tetragonal intermetallic Cr6PdGa4 [P4/mmm]
functional: r2SCAN meta-GGA
remark: the magnetic order is undecided
magnetic moment per atom: 0.03 μB per atom

monoclinic MgGeO2(OH)2 [P2_1]
functional: HSE06+D3
calculated lowest direct bandgap: 5.71 eV
volumetric mass density: 4.43 g/cm³
energy above the convex hull of competing phases: 38 meV/atom

monoclinic Ti2O3 (titanium oxide) [Cc]
functional: r2SCAN+U
G: 78 GPa
Young's modulus (Y): 195 GPa
lab value: Ti2O3 (α-Al2O3 type, R-3c): shear modulus = 94.51 GPa (296 K, Hill average of single-crystal constants, ultrasonic pulse)

tetragonal Fe2Rh3Be4Si (iron rhodium beryllium silicide) [P4/mmm]
functional: r2SCAN meta-GGA
average volume per atom: 10.5 Å3/atom

tetragonal CdGa2SnAs4 (cadmium gallium tin arsenide) [I-42m]
functional: r2SCAN+rVV10
ΔEf: -0.29 eV/atom

MgIrAs2Se6 [Pca21]
functional: r2SCAN+rVV10
ΔEf: -0.43 eV/atom

orthorhombic NiCuSi2 (nickel copper silicide) [Cmcm]
functional: r2SCAN meta-GGA
volumetric mass density: 5.89 g/cm³
energy above the convex hull of competing phases: 15 meV/atom
cohesive energy (E_coh): 4.74 eV/atom
total density of states (TDOS) at EF: 0.24 per eV per atom

La5YGe4 [I-4]
functional: r2SCAN meta-GGA
ΔEf: -0.87 eV/atom

Mg2GeS4 [Pnma]
functional: r2SCAN meta-GGA
average volume per atom: 20.6 Å3/atom

triclinic Cr2Se2S(321) slab [P-1]
functional: r2SCAN+rVV10
work function φ: 5.43 eV

triclinic Bi2FePdO6 (bismuth iron palladium oxide) [P1]
functional: r2SCAN+U+rVV10
average volume per atom: 12.7 Å3/atom

MnFeIn2O6 [P-6m2]
functional: r2SCAN+U
spin-spiral stabilization energy relative to the most stable collinear configuration: 9.2 meV per magnetic atom
turn angle per unit length of the magnetic spiral: 712 ° per nm
real-space periodicity of the spiral magnetic order: 5 Å
angle away from parallel or antiparallel alignment for the spiral's nearest rotating spins: 60 degrees